Simulation summary

crystal, functional, remark, thermochemical threshold E_th(0 K) [eV]
the gas-phase dissociative ionization e⁻ + InH2(NH2) → InH(NH2) + H⁺ + 2 e⁻, B2GP-PLYP-D3(BJ)//ωB97X-D3(BJ), not checked against measurements, 16.55
gas-phase ion-pair formation e⁻ + SiCl3(OSiMe3) → SiCl2(OSiMe3)⁺ + Cl⁻ + e⁻, r2SCAN-D4//ωB97X-D3(BJ), not checked against measurements, 8.19
H atom elimination from CH₃ upon gas-phase electron capture to leave the CH₂⁻ anion, PBE0-D3(BJ)//ωB97X-D3(BJ), not checked against measurements, 4.08
La(OH) + O⁻ channel of DEA to gaseous LaO(OH), PBE0-D3(BJ)//ωB97X-D3(BJ), not checked against measurements, 5.70
gas-phase ion-pair formation e⁻ + CoCp(CO)(NH3) → Co(CO)(NH3)⁺ + Cp⁻ + e⁻, PBE0-D3(BJ)//ωB97X-D3(BJ), not checked against measurements; a ground state's spin is unsure, 6.91
gas-phase ion-pair formation e⁻ + SnEt3 → SnEt2⁻ + C2H5⁺ + e⁻, B2GP-PLYP-D3(BJ)//ωB97X-D3(BJ), not checked against measurements, 8.76
the gas-phase dissociative electron attachment e⁻ + MoCl4(NH2) → MoCl4⁻ + NH2, B2GP-PLYP-D3(BJ)//ωB97X-D3(BJ), not checked against measurements, -0.37
gas-phase dissociative ionization e⁻ + GaMe(OtBu) → GaMe + OtBu⁺ (rearranged) + 2 e⁻, r2SCAN-D4//ωB97X-D3(BJ), not checked against measurements, 8.40
electron-impact fragmentation of SiH₂(AsH₃) gas into the anion SiH₂⁻ and the cation AsH₃⁺, B2GP-PLYP-D3(BJ)//ωB97X-D3(BJ), not checked against measurements, 9.44
gas-phase reaction e + TiCl(NH₃) → NH₃⁺ + TiCl + 2e, ωB97M-V//ωB97X-D3(BJ), not checked against measurements; a ground state's spin is unsure, 11.14
gas-phase dissociative ionization e⁻ + ZnMe(OAc) → Zn(OAc)⁺ + CH3 + 2 e⁻, PBE0-D3(BJ)//ωB97X-D3(BJ), not checked against measurements, 11.04
the gas-phase dissociative ionization e⁻ + AlH2(OH2) → AlH2⁺ + H2O + 2 e⁻, CCSD(T)//ωB97X-D3(BJ), not checked against measurements, 7.72
gas-phase reaction e + MgCl(NCO) → NCO⁺ + MgCl + 2e, B2GP-PLYP-D3(BJ)//ωB97X-D3(BJ), not checked against measurements, 16.51
gas-phase ion-pair formation e⁻ + Rh(C5Me5)(CO) → Rh(CO)⁻ + C5Me5⁺ + e⁻, ωB97M-V//ωB97X-D3(BJ), not checked against measurements; far from the other functionals; a ground state's spin is unsure, 8.76
the gas-phase dissociative electron attachment e⁻ + InCl3(PH3) → InCl3⁻ + PH3, B2GP-PLYP-D3(BJ)//ωB97X-D3(BJ), not checked against measurements, -1.64
"dissociative (e, 2e) ionisation of an isolated Co(allyl) molecule into a singly charged cobalt cation and neutral allyl", PBE0-D3(BJ)//ωB97X-D3(BJ), not checked against measurements, 9.35
gas-phase dissociative ionization e⁻ + TiF4(PMe3) → TiF4⁺ + PMe3 + 2 e⁻, r2SCAN-D4//ωB97X-D3(BJ), not checked against measurements, 15.02
ZrCl⁺ + NH₂⁻ channel in the electron-impact ion-pair dissociation of gas-phase ZrCl(NH₂), ωB97M-V//ωB97X-D3(BJ), not checked against measurements; a ground state's spin is unsure, 10.31
the gas-phase dissociative ionization e⁻ + SnCl3(NCO) → SnCl3 + NCO⁺ + 2 e⁻, r2SCAN-D4//ωB97X-D3(BJ), not checked against measurements, 15.02
TaO(NH₂)₂⁺ + NH₂⁻ channel in the electron-impact ion-pair dissociation of gas-phase TaO(NH₂)₃, CCSD(T)//ωB97X-D3(BJ), not checked against measurements, 10.79
Ta(O)H + H⁻ channel of DEA to gaseous Ta(O)H₂, r2SCAN-D4//ωB97X-D3(BJ), not checked against measurements; a ground state's spin is unsure, 2.54
electron-impact fragmentation of CO₂ gas into the cation CO⁺ and the atomic anion O⁻, CCSD(T)//ωB97X-D3(BJ), not checked against measurements, 17.95
gas-phase dissociative electron attachment e⁻ + SbMe2(NCO) → SbMe2⁻ + NCO, PBE0-D3(BJ)//ωB97X-D3(BJ), not checked against measurements, 2.71
CHF + H⁻ channel of DEA to gaseous CH₂F, ωB97M-V//ωB97X-D3(BJ), not checked against measurements, 3.22
gas-phase electron-impact dissociative ionization e + Ni(NH₂)₂ → Ni(NH₂)⁺ + NH₂ + 2e, PBE0-D3(BJ)//ωB97X-D3(BJ), not checked against measurements, 10.83
gas-phase dissociative electron attachment e⁻ + SnCl2(NMe2) → SnCl(NMe2)⁻ + Cl, PBE0-D3(BJ)//ωB97X-D3(BJ), not checked against measurements, 1.42
the gas-phase dissociative electron attachment e⁻ + LaEtCl2 → LaEtCl⁻ (rearranged) + Cl, PBE0-D3(BJ)//ωB97X-D3(BJ), not checked against measurements, 4.52
gas-phase dissociative ionization e⁻ + SiH2F(NsBu2) → SiH2F + NsBu2⁺ (rearranged) + 2 e⁻, B2GP-PLYP-D3(BJ)//ωB97X-D3(BJ), not checked against measurements, 8.64
gas-phase electron-impact dissociative ionization e + Hf(NH₂)₂ → Hf(NH₂)⁺ + NH₂ + 2e, r2SCAN-D4//ωB97X-D3(BJ), not checked against measurements; the spin-orbit correction may lower a closed shell slightly too much, 10.39
gas-phase dissociative electron attachment e⁻ + Nb(vinyl)F4 → NbF4 + C2H3⁻, ωB97M-V//ωB97X-D3(BJ), not checked against measurements, 1.97
gas-phase ion-pair formation e⁻ + RhCp2 → RhCp⁺ + Cp⁻ + e⁻, ωB97M-V//ωB97X-D3(BJ), not checked against measurements, 8.46
electron-impact polar dissociation of ReH gas to H⁻ + Re⁺, r2SCAN-D4//ωB97X-D3(BJ), not checked against measurements, 9.00